At the PBE+D3(BJ) level, 2H-tungsten diselenide (+2% biaxial strain in the (0001) plane) shows a strain normal to the (0001) plane of -0.747 %.
According to HSE06, a sheet of TiSSe (on the lattice of SnSSe) has an ionization potential of 6.44 eV.
At the PBE level, tetragonal BaSrHf₂O₆ (No. 123) shows a lattice constant a of 4.166 Å, a lattice constant c of 8.331 Å, a density of 7.787 g/cm³ and a mean distance to the nearest neighbour of 2.247 Å.
According to PET-OMAD-S (machine-learned potential), trigonal Cd₃Zn₃SSe₅ (No. 156) has a lowest optical phonon at the zone centre (negative if imaginary) of 23.84 cm⁻¹.
According to PBEsol, RuCo2Ni2Si10 (R3m) (-1.5% uniaxial strain along [1-100]) has a mean transverse strain of 0.546 %.
According to SevenNet-0 (machine-learned potential), hexagonal ZrCrN₂ (No. 187) has a volume of 10.7 Å³ per atom.
According to PBE+D3(BJ), hexagonal ReAsF (No. 187) (at 0.5 GPa) has a volume of 14.6 Å³ per atom.
According to PBEsol, orthorhombic hafnium germanate (HfGeO₄) (No. 65) has a hole mass (harmonic mean over directions) of 1.715 m_e.
At the GFN1-xTB (tight binding) level, tetragonal GeSi₂ (No. 119) (-0.5% biaxial strain in the (001) plane) shows an energy relative to the unstrained cell of 0.438 meV/atom and a mean in-plane stress, positive in tension of -0.619 GPa.
According to PET-OMat-S (machine-learned potential), Ba3SiSe (P3m1) has a lowest optical phonon at the zone centre (negative if imaginary) of 21.80 cm⁻¹.
According to LDA, cubic La₂RuAlO₆ (No. 225) has a density of states within about 0.2 eV of the Fermi level of 0.412 states/eV per atom and a largest spin moment on one atom of 0.000 μB.
According to PBE, orthorhombic K₅RbS₆ (No. 38) (-4.5% biaxial strain in the (100) plane) has a lattice constant a of 6.258 Å, a lattice constant b of 14.31 Å, a lattice constant c of 8.221 Å, a density of 2.135 g/cm³, a mean distance to the nearest neighbour of 2.648 Å and a shortest distance from K to its first shell of neighbours of 3.084 Å.